Computed values

CoPTe (010) in Pca2_1, #29, slab thickness = 11.6 Å
functional: MACE-MPA-0 (machine-learned potential)
γ_surf: 0.5 J m⁻²

2H-NbS2 in P63/mmc, W substituting for Nb, 1 in 8
functional: rev-vdW-DF2
substitutional energy: 0.8 eV

Pt4AgCu5 in P4/mmm, (101) surface, 5.4 Å film
functional: HISS
workfunction: 4.9 eV

Au-Ag-Zn compound Au5AgZn4 in P4/mmm, #123, Zn-site Sn (8-fold site), 1 in every 16 substituted
functional: PBEsol
average DOS within approximately ±0.4 eV of the Fermi level: 0.263 states/eV per atom

Sc2NbSi2 (scandium niobium silicide) in P4/mbm, #127, (101) slab, slab thickness = 13.0 Å
functional: optPBE-vdW
average DOS within approximately ±0.2 eV of the Fermi level: 0.872 states/eV per atom

YSc3Al3N7 (yttrium scandium aluminum nitride) in Cm, #8
functional: DD-r2SCANH
calculated max. energy gap near E_F: 1.717 eV
calculated gap between the highest occupied and lowest unoccupied levels: 1.717 eV

Ba-Mg-Ag compound Ba6Mg5Ag in Cmmm, #65, (010) slab, slab thickness = 9.0 Å
functional: N12
workfunction: 2.4 eV

ordered CaZnSi0.5Ge0.5 (11-20) in P-6m2, #187, slab thickness = 8.4 Å
functional: HSEsol
calculated electronic band gap: 0.7 eV

BaPdSb2 (barium palladium antimonide) in Cmcm, #63
functional: r2SCAN
volume: 28 Å³/atom

Tl4InBr5 (thallium indium bromide) in I4/m, #87, (100) slab, slab thickness = 15.5 Å
functional: r2SCAN
VBM depth below vacuum: 5.3 eV

Nb-W-Ru-Cu compound Nb4W2RuCu in R-3m, #166, W-site Ta, 1 in every 8 substituted
functional: BEEF-vdW
remark: doubtful: it includes the strain energy of another functional's geometry
substitutional energy: 0.1 eV

TaNb2Mo2Si10 in Fmmm, neutral Ta-on-Nb antisite, 45-atom cell
functional: PBEsol
average DOS within approximately ±0.4 eV of the Fermi level: 0.279 states/eV per atom

Ba2IrPtGe in P4/nmm, neutral Pt vacancy, 30-atom cell
functional: rev-vdW-DF2
average DOS within approximately ±0.4 eV of the Fermi level: 0.455 states/eV per atom

Ir-Ni compound IrNi3 in P4/mmm, #123, (110) slab, slab thickness = 9.2 Å
functional: r2SCAN+rVV10
workfunction: 5.2 eV

Tl2TcCl6 in Fm-3m, neutral Tc-on-Tl antisite, 36-atom cell, from the pure elements
functional: r2SCAN
remark: doubtful: the cell's symmetry or starting geometry may have kept it from a lower structure
energy of formation: 7.1 eV

Ca-Mn-Pd compound Ca2MnPd9 in P4/mmm, #123, neutral vacant Pd site (site 2 of 4), 24-atom cell, μ_i = μ_i(pure element)
functional: PET-OMat-S (machine-learned potential)
energy of formation: 0.8 eV

nickel aluminate in I4_1/amd, #141, Ni-site Bi, 1 in every 4 substituted
functional: PBEsol
lattice parameter a: 5.886 Å
c lattice constant: 8.023 Å
average distance from the dopant site to its 4 nearest neighbors: 2.146 Å
change in cell volume per atom: 5.822 %

Sr-La-Rh compound Sr2LaRh in Cm, #8, neutral Rh interstitial, 36-atom supercell
functional: PBEsol
remark: doubtful: it relaxed to a cell whose proportions differ from the given one's by over 8%
average DOS within approximately ±0.4 eV of the Fermi level: 0.731 states/eV per atom

InSbGeTe4, freestanding sheet
functional: r2SCAN
remark: doubtful
CBM depth below vacuum: 4.4 eV

TaSn3S8 (tantalum tin sulfide) in P-3m1, #164, neutral vacant Sn site (site 2 of 2), 36-atom cell, μ_i = μ_i(pure element)
functional: r2SCAN+D3(BJ)
energy of formation: 6.7 eV

Y3LuS3O4 in Amm2, #38
functional: MACE-MPA-0 (machine-learned potential)
incompressibility: 95 GPa

ordered PbSe0.375Te0.625 in P2/m, #10, neutral Se interstitial, 32-atom cell, μ_i = μ_i(pure element)
functional: r2SCAN
energy of formation: 1.6 eV

HfAuAg in I4mm, neutral Ag vacancy, 27-atom cell
functional: rev-vdW-DF2
average DOS within approximately ±0.4 eV of the Fermi level: 0.517 states/eV per atom

Zr-Zn-Al compound Zr4Zn3Al in P4/mmm, #123, neutral B interstitial defect, 32-atom cell, μ_i = μ_i(pure element)
functional: r2SCAN+SOC
remark: doubtful: it includes the strain energy of another functional's geometry
energy of formation: 0.1 eV

ordered Ga0.5Al0.5Sb in Pca2_1, #29, Ga-site Cd, 1 in every 8 substituted
functional: PBEsol
calculated gap between the highest occupied and lowest unoccupied levels: 0.000 eV

ordered ZnSn0.5Ge0.5As2 (100) in I-4, #82, slab thickness = 11.5 Å
functional: HSE06
⟨d_NN⟩: 2.451 Å
distance between the top and bottom atomic planes of the slab: 11.77 Å
minimum distance between any two atoms: 2.337 Å

HfNiGe (hafnium nickel germanide) in P6_3mc, #186
functional: PET-OMat-S (machine-learned potential)
volume: 16 Å³/atom

CsSrBr3 in R-3, (10-11) surface, 13.4 Å film
functional: sX-LDA
VBM depth below vacuum: 6.7 eV

YNb2B6 (yttrium niobium boride), (10-10) slab, film thickness ca. 14 Å, Miller–Bravais indices {11-20} in the underlying hexagonal lattice
functional: HSE06
average DOS within approximately ±0.2 eV of the Fermi level: 0.165 states/eV per atom

YScGa2N4 (yttrium scandium gallium nitride) in P2/m, #10, neutral vacant Y site, 32-atom supercell
functional: DD-r2SCANH
calculated max. energy gap near E_F: 1.897 eV
calculated gap between the highest occupied and lowest unoccupied levels: 0.000 eV
total spin magnetic moment of the cell: 2.999 μB
largest atomic spin magnetic moment: 0.327 μB

Zr-Cu-Al compound Zr2Cu3Al in Fmmm, #69
functional: PET-OMat-S (machine-learned potential)
highest Γ-point phonon frequency of the simulation cell: 334.4 1/cm

Mg-Ir-Pd-In compound Mg3Ir2PdIn3 in P-62m, #189, (10-10) slab, slab thickness = 13.3 Å
functional: r2SCAN
γ_surf: 1.3 J m⁻²